DFT results

BaSrAl7Ga (space group Cm) by GGA-PBE -> density of states within about 0.4 eV of the Fermi level 0.289 states/eV per atom, energy of mixing from BaSrGa8 and BaSrAl8 in the C2/m structure -7.846 meV/atom
TiHfSe$_{2}$Te$_{2}$ (space group P3m1), Nb$_{Ti}$ center, 1/4 substitution by LAK (remark: doubtful) -> density of states within about 0.4 eV of the Fermi level 0.305 states/eV per atom
GaBe$_{3}$ (space group P$\bar{6}$m2) by LDA (remark: doubtful) -> density of states within about 0.4 eV of the Fermi level 0.214 states/eV per atom
TiHf$_{2}$C$_{3}$ (space group P2/m), Ti-site vanadium, 1/4 substitution by GGA-PBEsol -> density of states within about 0.4 eV of the Fermi level 0.201 states/eV per atom
MoW$_{2}$Ge$_{2}$Si$_{4}$ (space group Cm), V$_{Si}$[0] center (next to 2 Ge, 3 Si and 5 W), supercell of 27 atoms by GGA-PBE -> density of states within about 0.4 eV of the Fermi level 0.351 states/eV per atom
Al$_{6}$AgAuHf$_{4}$ (space group C2/m) by GGA-PBE -> density of states within about 0.4 eV of the Fermi level 0.634 states/eV per atom
GaInNAs (space group R3m), Hg$_{In}$ center, 1/7 substitution by GGA-PBE -> density of states within about 0.4 eV of the Fermi level 0.131 states/eV per atom
Ti$_{4}$CN$_{3}$ (space group P4/mmm), N$_{C}$[0] center, supercell of 32 atoms by GGA-PBE -> density of states within about 0.4 eV of the Fermi level 0.375 states/eV per atom
barium disilicide (space group P6/mmm), Ga$_{Si}$ center, 1/24 substitution by GGA-PBE (remark: doubtful: the cells may differ in a second way, such as a distortion that only some of them made, so their differences needn't come from the stated change) -> density of states within about 0.4 eV of the Fermi level 0.496 states/eV per atom
HfTeS2, sheet by RPBE -> density of states within about 0.4 eV of the Fermi level 0.094 states/eV per atom
Sn$_{4}$S$_{5}$Te$_{2}$Se (space group Cm) by GGA-PBEsol -> density of states within about 0.4 eV of the Fermi level 0.187 states/eV per atom, energy of mixing from Sn4S5Se3 and Sn4S5Te3 in the R3m structure -1.411 meV/atom
PtPBr (space group P3m1), V$_{P}$[0] center, supercell of 27 atoms by PBE+rVV10L (remark: doubtful) -> density of states within about 0.4 eV of the Fermi level 0.369 states/eV per atom
WTaGeSi$_{3}$ (space group Amm2), Sn$_{Si}$ center (next to 5 Si, 2 Ta and 3 W), 1/18 substitution by rev-vdW-DF2 -> density of states within about 0.4 eV of the Fermi level 0.269 states/eV per atom
Mg$_{7}$Li (space group P$\bar{6}$m2), Zr$_{Li}$ center, with 16.7% zirconium by r²SCAN (remark: doubtful: differences from other cells or methods may come from unequal k-meshes, smearings or other settings) -> density of states within about 0.4 eV of the Fermi level 0.421 states/eV per atom
Al$_{12}$Mo (space group Im$\bar{3}$), Mo$_{Al}$[0] center, supercell of 26 atoms by GGA-PBEsol -> density of states within about 0.4 eV of the Fermi level 0.398 states/eV per atom
InNi$_{2}$ZrCd (space group Cmmm) by LDA -> density of states within about 0.4 eV of the Fermi level 0.616 states/eV per atom
MoW$_{3}$Si$_{8}$ (space group Pmmm), V$_{W}$[0] center (site 1 of 2), supercell of 24 atoms by GGA-PBEsol (remark: doubtful: the average over energy may be far from the value at the Fermi level itself, and can even change the other way) -> density of states within about 0.4 eV of the Fermi level 0.159 states/eV per atom
alpha-SnO (space group P4/nmm), Sb substituting for Sn, 6.25% Sb by r²SCAN+D3(BJ) -> density of states within about 0.4 eV of the Fermi level 0.060 states/eV per atom
Al$_{2}$Hf$_{4}$CN (space group P$\bar{3}$m1) by GGA-PBE -> density of states within about 0.4 eV of the Fermi level 0.340 states/eV per atom
MoNbS$_{2}$Se$_{2}$ (space group P3m1) by MS2 (remark: doubtful: the average over energy may be far from the value at the Fermi level itself, and can even change the other way) -> density of states within about 0.4 eV of the Fermi level 0.370 states/eV per atom
TaTiB4 (space group P6/mmm), neutral Ti vacancy, 24-atom cell by GGA-PBEsol -> density of states within about 0.4 eV of the Fermi level 0.158 states/eV per atom
Fe2Co3 (space group I4/mmm), neutral Fe-on-Co antisite (14-fold site), 25-atom cell by GGA-PBE -> density of states within about 0.4 eV of the Fermi level 0.777 states/eV per atom, spin polarisation near the Fermi level -58.38 %, net spin moment of the cell 53.37 μB, largest spin moment on one atom 2.725 μB
Ir2PdCuB2 (space group Cc), neutral Cu-on-B antisite (next to 1 Cu, 4 Ir and 2 Pd), 24-atom cell by vdW-DF-cx -> density of states within about 0.4 eV of the Fermi level 0.410 states/eV per atom
β-molybdenum diboride (space group R$\bar{3}$m) by r²SCAN -> density of states within about 0.4 eV of the Fermi level 0.280 states/eV per atom